SiH2OH(ads) → SiH2(ads) + OH(ads) on Ru(10-11) was studied in optB88-vdW//rev-vdW-DF2 (remark: not checked against measurements), where its reaction energy (each species adsorbed separately) equals 0.40 eV.

Within ωB97M(2)//PBE0-D3(BJ), the gas-phase reaction SeMe(vinyl) → SeMe + vinyl (remark: not checked against measurements) is found to have a bond dissociation enthalpy at 298 K of 314.0 kJ/mol.

monoclinic (P21/c) HfO2 with Gd on 12.5% of the cation sites, Ge on 6.25% of the cation sites and compensating vacancies on 3.12% of the O sites (stress-free, one quasi-random Hf26Gd4Ge2O62 cell) was studied in LDA (remark: a more distorted form of the stress-free monoclinic phase is lower), where its mean static permittivity (at fixed strain) equals 17.1, its lowest principal static permittivity (at fixed strain) equals 15.0, its middle principal static permittivity (at fixed strain) equals 17.4 and its highest principal static permittivity (at fixed strain) equals 18.9.

The reaction OH* + BuSH → SBu* + H2O (BuSH = butanethiol) on hydroxylated rutile SnO2(110), with 4.7 terminal OH and 4.7 bridging OH per nm² (surface cell area 1.29 nm², p = 10 Pa) was studied in transition-state theory on rev-vdW-DF2//r2SCAN+rVV10 (remark: not checked against measurements; sensitive to the slab's thickness), where its Arrhenius activation energy of desorption of the gaseous product (250 °C) equals 0.42 eV and its log10 of the rate constant of desorption of the gaseous product in s⁻¹ (250 °C) equals 11.5.

Within HSE06 on r2SCAN geometries, an O atom (bonded to 3 In at 2.07 to 2.10 Å) in In-Ga-Zn oxide (amorphous, 5:1:3 metal atomic ratio) (quenched, defect-free, sample ID 2) (remark: such values missed their lab check; a learned potential made the glass) is found to have a quadrupole coupling C_Q of ¹⁷O of 3.82 MHz.

Within PBEsol on r2SCAN geometries, a knocked-on germanium atom in Ge (Fd-3m, No. 227) (PKA bonded to 4 Ge, 144-atom supercell, T = 0 K, recoil about 3° off [-1-1-1] and 69° from the direction to a bonded neighbor, impact parameter 2.1 Å with the Ge atom 4.2 Å ahead, single trajectory at a PKA energy of 9.95 eV) (remark: not checked against measurements) is found to have a potential energy over the perfect crystal's (at the trajectory's highest frame) of 6.91 eV.

Within ωB97M-V/C-PCM//B3LYP-D4, SiH2(GeH3)–GeH3 + H2O (aqueous Si–Ge cleavage assisted by NH3, SiGe cluster model) (direct reaction in 1 M etchant without forming an adduct, 3 extra explicit solvent waters) (remark: this method missed its lab check) is found to have a Gibbs energy of the reactant complex relative to the separated reactants (25 °C) of 42.3 kJ/mol, a Gibbs energy of the first transition state relative to the separated reactants (Si-O forms, Si-Ge breaks and H transfer, 25 °C) of 78.3 kJ/mol, a Gibbs energy of the intermediate relative to the separated reactants (with the bond broken and a new group on the center, 25 °C) of 51.0 kJ/mol, a Gibbs energy of the second transition state relative to the separated reactants (H transfer, 25 °C) of 60.8 kJ/mol and a Gibbs energy of the product complex relative to the separated reactants (25 °C) of -20.4 kJ/mol.

Within CCSD(T)//ωB97X-D3(BJ), the gas-phase dissociation BMe2(NMe3) → BMe(NMe3) + CH3 (remark: not checked against measurements) is found to have a bond dissociation energy at 0 K of 3.61 eV.